DFT results

Compound, Space group, System, Functional, Average nearest-neighbor distance ⟨dNN⟩ [Å], Distance between the top and bottom atomic planes of the slab [Å], Separation of the closest pair of atoms [Å]
HfVO4, No. 65, "(0 1 0) surface plane, slab thickness = 13.3 Å", PBE, 1.940, 12.51, 1.829